DFT results

* α-cristobalite SiO₂(101) with a single-silanol density of 4.9 nm⁻², band of the O-H stretch of weakly hydrogen-bonded OH bonded to Si (the lower in wavenumber of 2 such; one mode per cell) at the reacting site before the step O-H* + Si(nPr)Cl3 → O-SiCl3* + C3H8, 1.6 nm² cell: r2SCAN+rVV10 (remark: not checked against measurements) infrared intensity per cell for polarization perpendicular to the surface 18 km/mol
* CHCCCH* on Al/Ru-terminated RuAl(110): r2SCAN+rVV10//rev-vdW-DF2 (remark: the same calculation in rev-vdW-DF2 missed its lab check; the slab's lower magnetic state isn't used) adsorption energy (negative values indicate binding) -4.59 eV, E_f (vs. CH₄(g), H₂(g)) 5.14 eV
* (110) face of zinc-blende ZnS covered with one H₂S per outermost zinc atom, with one in three molecules dissociated into SH and H, band of the antisymmetric Hf-Cl stretch of Cl bonded to Hf (one mode per cell) at the reacting site after the step S-H* + HfCl4 → S-HfCl3* + HCl, 1.2 nm² cell: rev-vdW-DF2 (remark: the product may have lower forms) harmonic frequency ω 336 1/cm
* dissociation of adsorbed C₂H₄ into 2 adsorbed CH₂ on the Co/Si-terminated CoSi₂(110) surface: optB88-vdW//rev-vdW-DF2 (remark: not checked against measurements) ΔE_r (each adsorbed species calculated separately) -0.13 eV